Simulation summary

Crystal & Symmetry & Case & Functional & Remark & Result & experiment \\
\hline
monoclinic InGaAl₄N₆ & No. 8 & - & PET-MAD-S 1.6 (machine-learned potential) & without LO-TO splitting & top zone-centre optical mode 815 cm⁻¹ & - \\
hexagonal IrCu & No. 187 & - & PET-OMat-S (machine-learned potential) & without LO-TO splitting & top zone-centre optical mode 233 cm⁻¹ & - \\
ThNi2Si2 & I4/mmm & - & PET-OMat-S (machine-learned potential) & - & single-crystal elastic constant C44 81.68 GPa; ν_VRH 0.290; longitudinal sound speed in the polycrystalline material 5.380 km/s; vt (polycrystal) 2.925 km/s; Debye temperature from elastic constants 386.6 K & - \\
tetragonal ordered InP₀.₈Sb₀.₂ & No. 82 & - & RPBE & - & electron effective mass m* 0.05 m₀ & - \\
orthorhombic ZrVSi₂ & No. 26 & with the lattice vectors of ZrTiSi₂ & PBE+rVV10L & - & theoretical E_gap 0.00 eV & - \\
rhombohedral InLiH₂F₂ & No. 160 & - & HSE06@PBE & - & theoretical direct band gap 4.104 eV & - \\
orthorhombic Ta₂ZnSi & No. 47 & with the lattice vectors of Ta₂ZnGe & PET-OMat-S (machine-learned potential) & - & lowest zone-center optical phonon frequency (negative if imaginary) -28.67 cm⁻¹ & - \\
trigonal LuCoTeSe & No. 156 & with the lattice vectors of ScCoTeSe & DFT (PBE) & - & density of states within about 0.2 eV of the Fermi energy 0.648 states/eV per atom; Fermi velocity averaged over the Fermi surface 3.491 10⁵ m/s & - \\
cubic La₂O₃ & No. 206 & - & DFT (PBE) & - & theoretical E_gap 3.54 eV & La2O3 (C-form, Ia-3): optical gap = 5.6 eV (film, onset of strong absorption, UV absorption edge) \\
Ag2NiV3O10 & Pm & - & r2SCAN meta-GGA & - & magnetization M 0.13 μB per atom & - \\
orthorhombic ordered Ni₂In₀.₅Ga₀.₅Zn & No. 47 & - & DFT (PBEsol) & - & E_f -0.25 eV atom⁻¹ & - \\
orthorhombic HfNbTi₂O₈ & No. 35 & +1.5% [100]/[001] shear strain & HSE06 hybrid DFT & - & highest spin magnetic moment among all atomic sites 0.542 μB & - \\